Calculated properties

crystal; space group; system; theory; remark; calculated E_g [eV]; measured
TiAlNb2O8; C222, #21; -; GGA-PBEsol; doubtful: it relaxed to a cell whose proportions differ from the given one's by over 8%; 0.00; -
2H-WSe2; P63/mmc, #194; +3.6% shear strain between [11-20] and [1-100]; optB88-vdW; -; 1.02; unstrained WSe2 (P63/mmc): band gap = 1.21 eV (indirect, bulk)
3R-CuInO2; -; +1.2% shear strain between [0001] and [1-100]; r2SCAN+D4+SOC; -; 0.70; -
HgZn2SeTe2; P3m1, #156; -; HSE03; -; 0.33; -
Rb2PdH2; I4/mmm; -; DD-RSH-CAM; -; 2.40; -
Y3Zr2TiN6; C2/m, #12; -; WC; -; 0.00; -
ScPdNi4; F-43m, #216; -1.5% uniaxial strain along [110]; r²SCAN; -; 0.00; -
ordered Cd0.5Hg0.5S; C2, #5; +2.4% biaxial strain in the (010) plane; LDA; -; 0.62; -
TiP2O6F2; P-3m1, #164; -; HSE06+D3; -; 4.13; -
TlCdFBr2; P21/m, #11; -0.5% biaxial strain in the (001) plane; HSE06; -; 4.24; -
RbCdIrBr4Cl2; C2, #5; +2.4% biaxial strain in the (100) plane; HSE06; -; 3.30; -
Hf2AlN; C2/m, #12; -; optB88-vdW; -; 0.00; -
ordered AlP0.2Sb0.8; I-4, #82; -; DD-PBE0; -; 1.62; -
ordered Sn0.375Si0.125Ge0.5; Cm, #8; -; HSE06; -; 0.00; -
Ta2NbSe6H3; Cm, #8; -; DD-r2SCANH; -; 2.36; -
SnSe; I4/mmm, #139; at 2 GPa; HSEsol; -; 0.00; SnSe (Pnma) at ambient pressure: band gap = 0.9 eV (approximate)
Mn2Ge; P63/mmc, #194; +1.5% shear strain between [0001] and [11-20]; r²SCAN; -; 0.00; -
CsSbO2; C2/c, #15; -; HSE06; -; 3.40; -
LuAgOS; Cmme, #67; -; HSE06; -; 2.21; -
Pb2AlNbO6; Fm-3m, #225; -; HSE06; -; 3.68; -
InAlMo2O8; P-3m1, #164; +1% biaxial strain in the (0001) plane, other dimensions held; HSE06; -; 4.18; -
reidite (ZrSiO4); I41/a; at 10 GPa; DD-RSH-CAM; -; 7.71; ZrSiO4 (body-centred tetragonal, I41/amd) at ambient pressure: band gap = 6.5 eV (approximate)
ordered Mg0.5Cd0.5Te; P-4m2, #115; +3% biaxial strain in the (001) plane, other dimensions held; HSE06; -; 2.04; -
CaBe2P2; P-3m1, #164; -; HSE06; -; 1.39; -